Within rev-vdW-DF2//r2SCAN+rVV10, the reaction O-W(NtBu)2(NMe2)* + NH3 → O-W(NtBu)2(NH2)* + HNMe2 (co-reactant's ligand exchange; following O-H* + W(NtBu)2(NMe2)2 → O-W(NtBu)2(NMe2)* + HNMe2; the grafted W is bonded to one O of the surface) on SiO₂(101) (α-cristobalite, 4.9 single silanols/nm²) (1.63 nm² surface cell) (remark: not checked against measurements) is found to have an energy of adsorption of the unreacted species (exothermic taken as negative) of -0.69 eV, a reaction energy after byproduct desorption, relative to the separated reactants of 0.52 eV, a ΔE_rxn (separated reactants → separated products, best site found) of 0.30 eV, a net energy change for adsorption plus surface reaction, starting from separated reactants and excluding product desorption of 0.22 eV and an energy cost of releasing the product molecule from the surface into the gas phase of 0.29 eV.

Within r2SCAN+rVV10, the reaction SiCl4(g) → SiCl3* + Cl* (dissociative adsorption) at two top atoms that face each other across a trough (bare Si and bare Si) on otherwise H-saturated Si(110) (surface cell area 1.25 nm²) (remark: not checked against measurements) is found to have a precursor-state adsorption energy before reaction (negative = bound) of -0.32 eV and a reaction energy relative to the separated reactants of -2.21 eV.